First-principles data

Zr6Al2InN3 (space group Cmcm) was studied in HSEsol, where its electronic DOS in a window of about ±0.4 eV centered on the Fermi energy equals 0.292 states/eV per atom.

Cu substituting for Fe in FeB4O7 (space group Cmcm) (1 in 4) was studied in r2SCAN+rVV10, where its total magnetization of the cell equals 13 μB.

Within DFT (r2SCAN), Nb2Fe3Co (space group P63/mmc) is found to have an electronic DOS in a window of about ±0.4 eV centered on the Fermi energy of 1.025 states/eV per atom, an electron spin polarization in an energy window around E_F of 11.65 % and a maximum local spin moment of 2.637 μB.

Within r2SCAN+D3(BJ), a sheet of CuC4N2H4Cl2 (space group C2/m) (1 layer) is found to have a cleaving energy of 0.33 J/m2.

Within DSH, neutral antisite gallium on the indium sublattice (site 1 of 3) in In3GaAl4P8 (space group P3m1) (periodic cell with 48 atoms) is found to have a calculated widest DOS gap near the Fermi level E_F of 1.951 eV and a calculated energy of the lowest unoccupied state relative to the highest occupied state of 1.951 eV.

Neutral carbon in an interstitial position in CoAl4 (space group I4/mmm) (periodic cell with 25 atoms) was studied in HSEsol, where its electronic DOS in a window of about ±0.4 eV centered on the Fermi energy equals 0.289 states/eV per atom.

Within OFR2, WMn2 (space group Fd-3m) is found to have an electronic DOS in a window of about ±0.4 eV centered on the Fermi energy of 1.270 states/eV per atom.

Within DFT (PBEsol), a (110)-oriented FePd8 surface (space group I4/mmm) (11.6 Å thick film) is found to have a calculated band gap of 0.00 eV.